First-principles data

At the optB88-vdW//rev-vdW-DF2 level, the reaction CH3CH2CH3* → CH3CH2CH2* + H* on Al-terminated NiAl(100) (remark: the same calculation in rev-vdW-DF2 missed its lab check) shows an activation energy (Ea) relative to the adsorbed reactant state of 0.98 eV and a transition-state energy referenced to the vapor-phase reactant of 0.65 eV.
At the optB88-vdW//rev-vdW-DF2 level, the elementary step NH3* → NH2* + H* on CH3-covered Ru(0001) with 6.9 preadsorbed CH3 per nm² (slab area 1.02 × 10⁻¹⁴ cm² per cell) (remark: the same calculation in rev-vdW-DF2 missed its lab check on clean surfaces' barriers) shows an activation energy (Ea) relative to the adsorbed reactant state of 1.21 eV, an Ea of the reverse step, with the products adsorbed apart as the reference of 0.94 eV, a transition-state energy referenced to the vapor-phase reactant of 0.35 eV and a change in apparent activation energy relative to the clean surface, both measured from the gas phase of 0.25 eV.
According to RPBE//rev-vdW-DF2, c-[CCHCHCHCCHCHCH]* → CHCHCCHCHCHCCH* on Rh(100) has an activation energy (Ea) relative to the adsorbed reactant state of 0.77 eV.
At the optB88-vdW//rev-vdW-DF2 level, the elementary step H2O* → OH* + H* on C6H6-covered Mo(321) with 1.2 preadsorbed C6H6 per nm² (slab area 1.67 × 10⁻¹⁴ cm² per cell) (remark: the same calculation in rev-vdW-DF2 missed its lab check on clean surfaces' barriers) shows an activation energy (Ea) relative to the adsorbed reactant state of 0.50 eV and an Ea of the reverse step, with the products adsorbed apart as the reference of 2.16 eV.
According to r²SCAN+rVV10//rev-vdW-DF2, the reaction Ir(MeCp)(cod)* → Ir(cyclo[CCH2CH2CHCHCH2CH2CH])(MeCp)* + H* on Ir(211) precovered with 5.5 H per nm² (1.82 nm² cell, cod: 1,5-cyclooctadiene) (remark: the same calculation in rev-vdW-DF2 missed its lab check on clean surfaces' barriers; an adsorbate's ring lies on the surface, and has nearly left its metal; the barrier may be far too high, as the path may not begin at the reactant's lowest pose) has an activation energy (Ea) relative to the adsorbed reactant state of 0.51 eV.
According to optB88-vdW//rev-vdW-DF2, the reaction Ni(iPr-amd)* → Ni* + iPr-amd* on Ni/Si-terminated NiSi(010) (axes b < a < c) (iPr-amd: N,N'-diisopropylacetamidinate) (remark: the same calculation in rev-vdW-DF2 missed its lab check) has an activation energy (Ea) relative to the adsorbed reactant state of 0.87 eV.
At the rev-vdW-DF2 level, the reaction Al(C2H5)2* → Al(C2H5)* + C2H5* on Al/Cu-terminated θ-CuAl2(101) (remark: this method missed its lab check) shows an activation energy (Ea) relative to the adsorbed reactant state of 0.40 eV.